Simulation summary

1. orthorhombic PtGe(100), film thickness 8.7 Å: DFT (PBE) mean NN distance 2.499 Å, film thickness (nucleus to nucleus) 7.862 Å, separation of the closest pair of atoms 2.465 Å
2. WC-type VN(11-20), film thickness 4.1 Å: DFT (PBE) mean NN distance 1.960 Å, film thickness (nucleus to nucleus) 2.601 Å, separation of the closest pair of atoms 1.913 Å
3. orthorhombic calcium zinc oxide CaZn3O4(010) in Amm2, film thickness 3.9 Å: DFT (r2SCAN) (remark: doubtful: the cells may differ in a second way, such as a distortion that only some of them made, so their differences needn't come from the stated change) mean NN distance 1.923 Å, film thickness (nucleus to nucleus) 2.796 Å, separation of the closest pair of atoms 1.848 Å
4. rhombohedral Rh-Co compound RhCo(10-10) in R-3m, film thickness 3.8 Å: DFT (PBE) mean NN distance 2.470 Å, film thickness (nucleus to nucleus) 2.797 Å, separation of the closest pair of atoms 2.369 Å
5. rhombohedral ordered AlSe0.5S0.5 in R3m, free-standing 2D crystal, 3-layer stack: PBE+D3(BJ) mean NN distance 2.382 Å, geometric thickness (center to center of the outermost atoms) 20.79 Å, average layer-to-layer distance 7.987 Å
6. orthorhombic indium sulfide InS(010) in Pnnm, film thickness 10.7 Å: DFT (PBE) mean NN distance 2.579 Å, film thickness (nucleus to nucleus) 7.819 Å, separation of the closest pair of atoms 2.575 Å
7. CuAl3 in P-3m1, (10-10) surface, 7.2 Å film: DFT (PBEsol) mean NN distance 2.547 Å, film thickness (nucleus to nucleus) 4.911 Å, separation of the closest pair of atoms 2.482 Å
8. orthorhombic BaI2(001) in Pnma, film thickness 16.3 Å: DFT (PBE) mean NN distance 3.490 Å, film thickness (nucleus to nucleus) 15.12 Å, separation of the closest pair of atoms 3.416 Å
9. PtSeTe in P3m1, sheet, 2 layers: PBE+D3(BJ) mean NN distance 2.601 Å, geometric thickness (center to center of the outermost atoms) 7.709 Å, average layer-to-layer distance 5.004 Å
10. trigonal MoCrCN(11-20) in P3m1, film thickness 7.0 Å: DFT (PBE) (remark: doubtful) mean NN distance 1.959 Å, film thickness (nucleus to nucleus) 5.555 Å, separation of the closest pair of atoms 1.872 Å
11. hexagonal Fe-Sn compound Fe3Sn(0001) in P6_3/mmc, film thickness 4.3 Å: DFT (PBEsol) mean NN distance 2.453 Å, film thickness (nucleus to nucleus) 2.957 Å, separation of the closest pair of atoms 2.358 Å
12. monoclinic aluminum tantalum oxide AlTaO4(001) in P2/c, film thickness 7.3 Å: DFT (PBEsol) mean NN distance 1.864 Å, film thickness (nucleus to nucleus) 6.527 Å, separation of the closest pair of atoms 1.829 Å
13. orthorhombic titanium oxide TiO2(010) in Pnma, film thickness 3.8 Å: DFT (PBE) mean NN distance 1.820 Å, film thickness (nucleus to nucleus) 2.350 Å, separation of the closest pair of atoms 1.815 Å
14. AgSe in C2/c, (010) surface, 6.2 Å film: DFT (LDA) mean NN distance 2.603 Å, film thickness (nucleus to nucleus) 3.577 Å, separation of the closest pair of atoms 2.592 Å
15. MgTiO3, (0001) film, about 9 Å thick, with Ge for the outermost Mg: DFT (PBEsol) mean NN distance 1.901 Å, geometric thickness (center to center of the outermost atoms) 8.659 Å, nearest-neighbour separation between a substitutional atom and the host film 1.958 Å
16. BiSb3STe5 in Cm, sheet, 1 layer: PBE+D3(BJ) mean NN distance 2.774 Å, geometric thickness (center to center of the outermost atoms) 3.906 Å, lattice parameter a 4.219 Å, b lattice parameter 23.83 Å
17. trigonal ordered Cd0.5Zn0.5S0.5Se0.5(11-20) in P3m1, film thickness 6.2 Å: DFT (PBE) mean NN distance 2.392 Å, film thickness (nucleus to nucleus) 4.415 Å, separation of the closest pair of atoms 2.268 Å
18. MgO in Fm-3m, (001) surface, 12.6 Å film: DFT (PBEsol) mean NN distance 2.102 Å, film thickness (nucleus to nucleus) 10.59 Å, separation of the closest pair of atoms 2.090 Å
19. hexagonal lead telluride PbTe(010) in P6_3/mmc, film thickness 11.6 Å: DFT (r2SCAN) mean NN distance 3.175 Å, film thickness (nucleus to nucleus) 10.27 Å, separation of the closest pair of atoms 3.137 Å
20. In3Se2S in Cm, sheet, 1 layer: PBE+D3(BJ) mean NN distance 2.600 Å, geometric thickness (center to center of the outermost atoms) 5.484 Å, lattice parameter a 3.979 Å, b lattice parameter 20.62 Å
21. tetragonal Fe2BaPAs(100) in I4mm, film thickness 5.7 Å: DFT (PBEsol) (remark: doubtful) mean NN distance 2.395 Å, film thickness (nucleus to nucleus) 4.290 Å, separation of the closest pair of atoms 2.095 Å
22. rhombohedral BiSbSeTe2 in R3m, free-standing 2D crystal, 1-layer slab: PBE+D3(BJ) mean NN distance 2.975 Å, geometric thickness (center to center of the outermost atoms) 7.365 Å, lattice parameter a 4.221 Å
23. orthorhombic PtSi(010) in Pnma, film thickness 5.5 Å: DFT (PBE) mean NN distance 2.395 Å, film thickness (nucleus to nucleus) 3.498 Å, separation of the closest pair of atoms 2.381 Å
24. tetragonal Ti-Ru-Al compound TiRu2Al(110) in P4/mmm, film thickness 6.4 Å: DFT (PBEsol) mean NN distance 2.550 Å, film thickness (nucleus to nucleus) 4.361 Å, separation of the closest pair of atoms 2.517 Å
25. monoclinic InSbSe3 in C2/m, free-standing 2D crystal, 2-layer stack: r²SCAN+D3(BJ) mean NN distance 2.751 Å, geometric thickness (center to center of the outermost atoms) 16.23 Å, average layer-to-layer distance 9.537 Å
26. iron carbide Fe3C, (100) surface slab, thickness ≈ 8 Å, Os substituted for the outermost Fe: DFT (PBE) mean NN distance 1.968 Å, geometric thickness (center to center of the outermost atoms) 7.707 Å, nearest-neighbour separation between a substitutional atom and the host film 2.006 Å
27. rhombohedral Zr2CN(11-20) in R-3m, film thickness 6.5 Å: DFT (PBEsol) mean NN distance 2.151 Å, film thickness (nucleus to nucleus) 4.797 Å, separation of the closest pair of atoms 2.135 Å
28. cubic Pt-Al compound Pt3Al(111) in Pm-3m, film thickness 4.5 Å: DFT (PBEsol) mean NN distance 2.633 Å, film thickness (nucleus to nucleus) 2.212 Å, separation of the closest pair of atoms 2.633 Å
29. CdI2-type HfS2, free-standing 2D crystal, 1-layer slab: PBE+D3(BJ) mean NN distance 2.541 Å, geometric thickness (center to center of the outermost atoms) 2.908 Å, lattice parameter a 3.610 Å
30. wolframite InTaO4 in P2/c, (010) surface, 17.4 Å film: DFT (PBEsol) mean NN distance 1.958 Å, film thickness (nucleus to nucleus) 16.05 Å, separation of the closest pair of atoms 1.885 Å
31. PbBi2Te4 in R3m, sheet, 2 layers: rev-vdW-DF2 mean NN distance 3.098 Å, geometric thickness (center to center of the outermost atoms) 25.85 Å, average layer-to-layer distance 14.26 Å
32. trigonal HfSTe in P3m1, free-standing 2D crystal, 1-layer slab: PBE+D3(BJ) mean NN distance 2.655 Å, geometric thickness (center to center of the outermost atoms) 3.225 Å, lattice parameter a 3.758 Å